Computed values

When the (11-20) surface of La2BeGeO6 (R-3) is calculated with DFT-r2SCAN, the surface formation energy is 1.12 J/m^2.
We ran DFT-r2SCAN on the (0001) face of magnesium titanium oxide MgTiO<sub>2</sub> (No. 194) and found that its surface formation energy is 2.18 J/m^2.
We ran DFT-r2SCAN on the (013) surface of Ir2GeSb (P21/m) and found that its surface formation energy is 1.39 J/m^2.
When Cd<sub>3</sub>MgGeS<sub>6</sub>(11-1) (No. 9) is calculated with DFT-r2SCAN, the surface formation energy is 0.44 J/m^2.
We ran DFT-r2SCAN on the (001) face of actinium nickel antimonide AcNi<sub>2</sub>Sb<sub>2</sub> (No. 99) (spin-restricted) and found that its surface formation energy is 0.54 J/m^2.
We ran r2SCAN+rVV10 on GeTe<sub>3</sub>(011) (No. 25) and found that its surface formation energy is 0.36 J/m^2.
When TlF<sub>3</sub>·H<sub>2</sub>O(010) (No. 8) is calculated with r2SCAN+rVV10, the surface formation energy is 0.51 J/m^2.
We ran DFT-r2SCAN on the (001) face of osmium zinc aluminum germanide Os<sub>4</sub>ZnAl<sub>6</sub>Ge (No. 3) (remark: may be polar) and found that its surface formation energy is 2.08 J/m^2.
When Pt<sub>3</sub>GeBi<sub>5</sub>(0001) (No. 157) is calculated with r2SCAN+rVV10, the surface formation energy is 0.45 J/m^2.
We ran r2SCAN+rVV10 on the (112) face of sodium strontium bismuth telluride NaSr<sub>2</sub>BiTe (No. 129) and found that its surface formation energy is 0.57 J/m^2.
We ran r2SCAN+rVV10 on the (001) face of Rb-Li-Bi compound RbLi2Bi (No. 59) and found that its surface formation energy is 0.34 J/m^2.
When PtNiGeSi(011) (No. 11) (spin-restricted) is calculated with DFT-r2SCAN, the surface formation energy is 1.25 J/m^2.
When the (103) face of nickel iridium boride Ni<sub>4</sub>IrB<sub>3</sub> (No. 140) (spin-restricted) is calculated with DFT-r2SCAN, the surface formation energy is 1.91 J/m^2.
When the (101) surface of BeGeAs2 (I-42d) is calculated with DFT-r2SCAN, the surface formation energy is 0.97 J/m^2.
When the (010) surface of needle-like SrHfSe3 (Pnma) is calculated with r2SCAN+rVV10, the surface formation energy is 0.73 J/m^2.
When the (011) surface of PaOI3 (Cmcm) is calculated with r2SCAN+rVV10, the surface formation energy is 0.19 J/m^2.
When ordered Mg<sub>0.25</sub>Zn<sub>0.75</sub>O(110) (No. 63) is calculated with DFT-r2SCAN, the surface formation energy is 0.78 J/m^2.
We ran DFT-r2SCAN on the (100) surface of GaAlN2 (P-4m2) and found that its surface formation energy is 2.25 J/m^2.
When the (001) face of Mn-Pt-Cd compound MnPtCd (No. 44) is calculated with DFT-r2SCAN, the surface formation energy is 1.03 J/m^2.
We ran DFT-r2SCAN on the (001) face of InAgGeS4 (No. 82) and found that its surface formation energy is 0.29 J/m^2.
When the (0001) face of Zr-Ta-Pd compound ZrTaPd<sub>6</sub> (No. 194) is calculated with DFT-r2SCAN, the surface formation energy is 1.72 J/m^2.
When the (100) surface of Ta3Re2C (P4132) is calculated with DFT-r2SCAN, the surface formation energy is 2.86 J/m^2.
We ran DFT-r2SCAN on the (110) face of Sc-Ag-Ga-Sn compound Sc<sub>8</sub>Ag<sub>4</sub>Ga<sub>3</sub>Sn (No. 123) and found that its surface formation energy is 1.22 J/m^2.
We ran r2SCAN+rVV10 on the (210) surface of K3SbO3 (P213) and found that its surface formation energy is 0.51 J/m^2.
When the (100) surface of Mg3CdO4 (Cmmm) is calculated with DFT-r2SCAN, the surface formation energy is 0.90 J/m^2.
When the (201) face of calcium scandium hafnium nitride CaSc<sub>2</sub>Hf<sub>2</sub>N<sub>5</sub> (No. 12) is calculated with DFT-r2SCAN, the surface formation energy is 1.70 J/m^2.
When BiAsO<sub>3</sub>(013) (No. 2) is calculated with DFT-r2SCAN, the surface formation energy is 0.30 J/m^2.
We ran DFT-r2SCAN on the (111) surface of Ba2IrO4 (C2) and found that its surface formation energy is 0.59 J/m^2.
We ran DFT-r2SCAN on ordered Cu<sub>2</sub>Te<sub>2.5</sub>S<sub>0.5</sub>(021) (No. 59) and found that its surface formation energy is 0.25 J/m^2.
We ran DFT-r2SCAN on the (10-1) face of lithium bismuth zinc oxide Li<sub>3</sub>BiZn<sub>2</sub>O<sub>6</sub> (No. 12) and found that its surface formation energy is 0.82 J/m^2.
When the (210) surface of Mn2TaGa (Fm-3m) is calculated with DFT-r2SCAN, the surface formation energy is 1.97 J/m^2.
We ran DFT-r2SCAN on the (210) surface of AgB3O5 (Pna21) and found that its surface formation energy is 0.67 J/m^2.